First-principles data

According to ωB97X-D3(BJ), gaseous GeHI3⁺ (doublet, rearranged, cation of: triiodogermane) has a least positive Hirshfeld spin population of any iodine atom of -0.01 and a maximum Hirshfeld spin population on a single I atom of 0.50.
At the r²SCAN-D4//PBE0-D3(BJ) level, the gas-phase reaction Zn(acac)2(PH3) → Zn(acac)2 + PH3 (acac: acetylacetonato) (remark: not checked against measurements; a ligand is only loosely held) shows a BDE at 298 K of 10.8 kJ/mol.
At the rev-vdW-DF2//r²SCAN+rVV10 level, the reaction O-H* + Si2H6 → O-SiH2(SiH3)* + H2 on amorphous Si2N2O surface terminated with 1.7 NH2, 3.4 OH and 3.4 NH groups per nm² (1.18 nm² periodic slab model) (remark: r2SCAN+rVV10 missed its lab check on barriers; its edge-sharing tetrahedra may be unusually reactive; one patch of a glass that a learned potential made; the slab has a lower form) shows an energy barrier with respect to the adsorbed state of 1.38 eV and a transition-state energy referenced to the reactants at infinite separation of 0.96 eV.
At the RPBE level, the (203)[010] STGB in C11b MoSi2 (remark: not checked against measurements) shows a work of separation per unit area of 2.72 J m-2.
According to harmonic transition-state theory on optB88-vdW//rev-vdW-DF2, N(CH3)2(ads) → CH3NCH2(ads) + H(ads) on the Mo(111) surface (remark: the same calculation in rev-vdW-DF2 missed its lab check on barriers) has a log10 of the forward rate coefficient in s⁻¹ at 200 °C of 6.5, a log10 of the forward rate coefficient in s⁻¹ at 300 °C of 7.6, a log10 of the forward rate coefficient in s⁻¹ at 400 °C of 8.3 and a log10 of the backward rate constant in site⁻¹ s⁻¹ at 300 °C and unit coverages of 4.3.
According to HSE06 ΔSCF on r²SCAN+rVV10 geometries, a surface Ga atom (bonded to 4 O, and to N of the adsorbate; 0.7 Å below the adsorbate-free surface's top heavy atom) beside reacted ZrCp(NMe2)3 (turned into C11H24N3Zr (with H from the slab, on Ga and O)) on amorphous InGaZnO4 bearing 6.9 OH groups per square nanometer (at a coverage of 0.86/nm²) (remark: its lab check passed, but had no case like this; one small patch, and a learned potential made the glass; the surface is metastable, as it has a lower form; its calibration, in a metal, may not carry over; other products may be lower) has an E_B(Ga 2p3/2) (adsorbate-free surface E_vac = 0, calibrated to one experimental line) of 1122.30 eV.
According to LAK on r²SCAN geometries, an O atom (bonded to 3 Ga; 2.94 Å from the defect) at an O vacancy (charge +2; the missing O was bonded to 1 In and 2 Ga; nearest metals In at 2.2 Å, Ga at 2.7 Å, Ga at 2.8 Å, In at 3.3 Å and Ga at 3.5 Å) in amorphous In-Ga-Zn oxide (In:Ga:Zn = 1:4:1) (remark: such values missed their lab check; a learned potential made the glass) has a nuclear quadrupole coupling constant C_Q of ¹⁷O of 5.54 MHz.
At the r²SCAN level, Zn at the Ga position neighboring B at the Ga position in gallium(III) nitride (GaN) (charge -1, C1 symmetry, local vibrational mode: the 5th highest of 8, mainly a stretch of N-B, in a phonon gap) (remark: its lab check passed, but had no case like this) shows a harm. freq. of 514 cm⁻¹, an ω_harm (defect B: ¹¹B → ¹⁰B) of 521 cm⁻¹ and a harmonic frequency ω with nitrogen-15 substituted for one nitrogen-14 atom at a distance of 1.70 Å from the defect's boron of 507 cm⁻¹.
According to RPBE//rev-vdW-DF2, the loss of one H atom from adsorbed AlH3 to the Al/Ni-terminated NiAl(110) surface, leaving AlH2* and H* (remark: this method puts whole depositions too far uphill) has a ΔE of reaction with adsorbates at infinite separation of -0.22 eV.
At the LC-ωPBE-D3(BJ)/SMD//B3LYP-D4 level, the splitting of the silicon model compound SiH2(OH)-SiH2SiH3 at the Si-Si bond by the OH⁻ anion in water (3 added explicit waters, c(etchant) = 1 mol/L, along the associative path) (remark: this method missed its lab check) shows a Gibbs energy change ΔG for forming the prereaction complex from the separated reactants at 25 °C of -11.3 kJ/mol, a ΔG‡(TS1) vs. separated reactants (Si–O formation, 25 °C) of 38.8 kJ/mol, a relative Gibbs energy of intermediate 1 (adduct, 25 °C, separated reactants = 0) of 18.0 kJ/mol, a ΔG of the second intermediate vs. separated reactants (bond broken, new group bound to the center, 25 °C) of 2.3 kJ/mol, a G_rel of the 3rd TS (H transfer, T = 25 °C, zero at separated reactants) of 7.4 kJ/mol and a free energy of the product complex with respect to the isolated reactants at 25 °C of -91.1 kJ/mol.
According to r²SCAN+rVV10, the reaction MoOCl4 → MoOCl3* + Cl* on amorphous Al2O3 with 7.2 OH per nm² (1.11 nm² cell) (remark: this method missed its lab check on barriers; includes a surface proton's move; one patch of a glass that a learned potential made; the saddle may be that of another motion; the slab has a lower form) has an energy barrier with respect to the adsorbed state of 1.32 eV.
At the B3LYP-D4/C-PCM level, the second transition state in the aqueous cleavage of the B-O bond of BF2-OSi(OH)3 (a cluster model of borosilicate glass) by H3PO4 (3 further explicit waters, etchant at 1 mol/L, associative path; at this point: 2 H transfers) shows a boron–oxygen separation along the bond to the leaving group of 1.504 Å and an imaginary frequency magnitude of 493 cm⁻¹.
At the ωB97M-V/SMD//B3LYP-D4 level, aqueous-phase Si–N bond scission by F⁻/NH4⁺ in the SiN_x model cluster Si(NHSiH3)3-NH2 (extra explicit H2O: 3, etchant: 1 mol/L, preassociated, mechanism: associative) (remark: this method missed its lab check; ωB97M-V's Si-N barriers are far below those from measured etch rates) shows a Gibbs free energy barrier at 25 °C (largest rise from the reactants or any preceding minimum) of 45.1 kJ/mol and a log10 of the Eyring rate constant per bond (s⁻¹) at 25 °C and 1 M preassociated etchant of 4.9.
According to PBE0-D3(BJ), the gas-phase reaction LaCp2(NEtMe) → LaCp2 + NEtMe (remark: not checked against measurements) has a BDE at 298 K of 319.4 kJ/mol and a reaction entropy at a temperature of 298 K and a pressure of 1 bar of 175 J/(mol K).
At the r²SCAN+rVV10 level, N_S in free-standing monolayer 1T-SnS2 (remark: a lower bound, as the guest's own compounds aren't counted; not checked against measurements) shows an E_form of the neutral defect, Sn-rich, N reference: N2 gas of 2.03 eV and an E_form of the neutral defect, S-rich, N reference: N2 gas of 2.72 eV.
According to ωB97M-V//r²SCAN+rVV10, the reaction N-Hf(NH2)(NEtMe)2* + NH3 → N-Hf(NH2)2(NEtMe)* + HNEtMe (co-reactant's ligand exchange; following N-H* + Hf(NEtMe)4 → N-Hf(NEtMe)3* + HNEtMe and then N-Hf(NEtMe)3* + NH3 → N-Hf(NH2)(NEtMe)2* + HNEtMe; the grafted Hf is bonded to one NH and one NH2 of the surface) on β-phase Si3N4(0001) with surface group densities of 6.0 nm⁻² (NH2) and 6.0 nm⁻² (NH) (1.50 nm² simulation cell) (remark: not checked against measurements) has an adsorption energy of the reactant before it reacts (negative values mean binding) of -0.56 eV, a reaction energy ΔE, separated reactants → separated products of 0.51 eV, a reaction energy ΔE, separated reactants → separated products, at the most favorable site found of 0.22 eV, a reaction energy excluding product desorption (separated reactants to adsorbed products) of -0.10 eV and a ΔE_des of the gaseous product of 0.61 eV.
At the PBE0-D3(BJ) level, gaseous Hf(NMe2)3(Me-amd) (Me-amd: N,N'-dimethylacetamidinato) shows a shortest Hf-N distance, centre to ligand of 2.023 Å, a d_max(Hf-N), center to ligand of 2.302 Å, an IAO atomic charge at the Hf centre of 1.39 e and a Bader charge of the central Hf atom of 2.50 e.
At the r²SCAN+rVV10 with HSE06 band edges level, an As interstitial in γ-indium monoselenide (growth conditions chosen to minimise the dopant's formation energy, As chemical potential -0.14 eV referenced to the element) (remark: a lower state may be missing; not checked against measurements) shows a ΔE_f(q = +1) with the Fermi energy at the VBM of 1.72 eV, a ΔE_f(q = 0) with the Fermi energy at the VBM of 2.03 eV, a ΔE_f(q = -1) with the Fermi energy at the VBM of 2.84 eV and a midgap formation energy of 2.03 eV.
At the rev-vdW-DF2 level, HCl on O-precovered Ir(111) (5.8 O/nm²) (periodic surface cell of 1.03 square nanometres) (remark: an adsorbed state may be short-lived) shows a closest Cl(ads)–Ir(surf) contact of 2.59 Å and a Cl–H bond length in the adsorbate of 1.31 Å.
According to r²SCAN, an In atom (bonded to 5 O; 3.33 Å from the defect) at an O vacancy holding one H (charge +1; as H on metal; the missing O was bonded to 4 Zn; nearest metals Zn at 1.8 Å, Zn at 1.8 Å, Zn at 2.4 Å, Zn at 2.9 Å and Zn at 3.1 Å) in amorphous indium zinc oxide with an atomic In:Zn ratio of 1:5 (remark: not checked against measurements; a learned potential made the glass; without the cell's charged background, about 0.2 eV higher per unit of positive charge; with the core hole its sign may differ) has an In 1s binding energy shift in the initial-state approximation, relative to the In mean in the pristine film of 0.00 eV and a change in the atom's initial-state In 1s binding energy on introducing the defect of -0.46 eV.
At the PW6B95-D3(BJ)//ωB97X-D3(BJ) level, gas-phase silyl group transfer between CrO2Cl2 and Si2H6 producing CrO2(SiH3)Cl and SiH3Cl (remark: not checked against measurements; a species has a lower, rearranged form) shows a H(products) − H(reactants) at 298 K of -49.8 kJ/mol.
According to ωB97M-V/C-PCM//B3LYP-D4, the aqueous cleavage of the Si-C bond of SiF3-CH3 (a cluster model of a low-k organosilicate) by water (1 further explicit water, in pure water, associative path) (remark: this method missed its lab check; a lower path may exist) has a Gibbs free energy barrier at 25 °C (largest rise from the reactants or any preceding minimum) of 184.9 kJ/mol and a log10 of the Eyring rate constant per bond (s⁻¹) in pure water at 25 °C of -19.6.
According to r²SCAN+rVV10//rev-vdW-DF2, the reaction TiCp2* → Ti(cyclo[CCHCHCHCH])(Cp)* + H* on N/Ti-terminated TiN(100) (remark: the same calculation in rev-vdW-DF2 missed its lab check) has a forward barrier E_a,fwd, referenced to the adsorbed reactant of 0.64 eV.
At the harmonic transition-state theory on optB88-vdW//rev-vdW-DF2 level, the reaction Ru(PhEt)(chd)* → Ru(PhEt)* + chd* on Ru(0001) (PhEt: ethylbenzene, chd: 1,3-cyclohexadiene) (remark: the same calculation in rev-vdW-DF2 missed its lab check on barriers; the path may rise further; only an estimate, as no saddle converged) shows a log10 of the forward rate coefficient in s⁻¹ at 200 °C of -3.5, a log10 of the forward rate coefficient in s⁻¹ at 300 °C of -0.5, a log10 of the forward rate coefficient in s⁻¹ at 400 °C of 1.5, a log10 of the backward rate constant in site⁻¹ s⁻¹ at 300 °C and unit coverages of -20.7 and a base-10 logarithm of the reactive sticking coefficient at 300 °C of -2.3.